Simulation summary

* boron-doped wurtzite Al0.75Sc0.25N (8.33% of cation sites), (0001) film, -2% biaxial strain, one Al32Sc12B4N48 SQS: r²SCAN (remark: not checked against measurements) longitudinal wave velocity along the c axis at constant electric displacement 9.76 km s⁻¹
* wurtzite Zn0.67Mg0.33O doped with La (8.33% of cation sites), charge-compensated by cation vacancies (4.17% of cation sites), zero stress, one Zn26Mg16La4O48 special quasirandom structure (SQS): GGA-PBEsol (remark: not checked against measurements) longitudinal wave velocity along the c axis at constant electric displacement 5.79 km s⁻¹
* wurtzite Al0.75Sc0.25N with substitutional Si (4.17% of cations) and substitutional C (4.17% of anions), zero stress, one Al34Sc12Si2C2N46 special quasirandom structure (SQS): r²SCAN longitudinal wave velocity along the c axis at constant electric displacement 9.34 km s⁻¹
* wurtzite Al0.67Sc0.33N doped with Si (18.8% of cation sites), charge-compensated by cation vacancies (6.25% of cation sites), zero stress, one Al20Sc16Si9N48 special quasirandom structure (SQS): r²SCAN longitudinal wave velocity along the c axis at constant electric displacement 8.53 km s⁻¹
* wurtzite ZnO with Hf on 4.17% of the cation sites and compensating vacancies on 4.17% of the cation sites, stress-free, one quasi-random Zn44Hf2O48 cell: r2SCAN+rVV10 (remark: not checked against measurements) longitudinal wave velocity along the c axis at constant electric displacement 5.54 km s⁻¹
* GaN (wurtzite), Ca content 25% and Hf content 25% of cation sites, zero stress, one Ga24Ca12Hf12N48 special quasirandom structure (SQS): GGA-PBEsol (remark: not checked against measurements) longitudinal wave velocity along the c axis at constant electric displacement 5.36 km s⁻¹
* wurtzite AlN with Zn on 8.33% of the cation sites and V on 4.17% of the cation sites, stress-free, one quasi-random Al42Zn4V2N48 cell: LDA longitudinal wave velocity along the c axis at constant electric displacement 10.14 km s⁻¹
* lanthanum-doped wurtzite GaN (8.33% of cation sites), (0001) film, +3% biaxial strain, one Ga44La4N48 SQS: GGA-PBEsol (remark: not checked against measurements) longitudinal wave velocity along the c axis at constant electric displacement 7.02 km s⁻¹
* dysprosium-doped wurtzite AlN (4.17% of cation sites), zero stress, one Al46Dy2N48 special quasirandom structure (SQS): HSE longitudinal wave velocity along the c axis at constant electric displacement 10.26 km s⁻¹
* scandium-doped wurtzite AlN (29.2% of cation sites), zero stress, one Al34Sc14N48 special quasirandom structure (SQS): LDA longitudinal wave velocity along the c axis at constant electric displacement 8.88 km s⁻¹
* wurtzite AlN with Lu on 8.33% of the cation sites, (0001) film at +1% biaxial strain, one quasi-random Al44Lu4N48 cell: GGA-PBEsol (remark: not checked against measurements) longitudinal wave velocity along the c axis at constant electric displacement 8.92 km s⁻¹
* lanthanum-doped wurtzite GaN (33.3% of cation sites), (0001) film, 0% biaxial strain, one Ga32La16N48 SQS: r2SCAN+rVV10 (remark: not checked against measurements) longitudinal wave velocity along the c axis at constant electric displacement 5.88 km s⁻¹
* wurtzite AlN with Ca on 16.7% of the cation sites and Hf on 16.7% of the cation sites, (0001) film at -3% biaxial strain, one quasi-random Al32Ca8Hf8N48 cell: LDA (remark: not checked against measurements) longitudinal wave velocity along the c axis at constant electric displacement 7.74 km s⁻¹
* wurtzite AlN with Zn on 16.7% of the cation sites and Hf on 16.7% of the cation sites, (0001) film at +2% biaxial strain, one quasi-random Al32Zn8Hf8N48 cell: GGA-PBEsol (remark: not checked against measurements) longitudinal wave velocity along the c axis at constant electric displacement 7.04 km s⁻¹
* lanthanum-doped wurtzite Al0.67Sc0.33N (8.33% of cation sites), (0001) film, -2% biaxial strain, one Al28Sc16La4N48 SQS: r2SCAN+rVV10 (remark: not checked against measurements) longitudinal wave velocity along the c axis at constant electric displacement 8.39 km s⁻¹
* GaN (wurtzite), Mg content 25% and Si content 25% of cation sites, zero stress, one Ga24Mg12Si12N48 special quasirandom structure (SQS): LDA (remark: not checked against measurements) longitudinal wave velocity along the c axis at constant electric displacement 8.71 km s⁻¹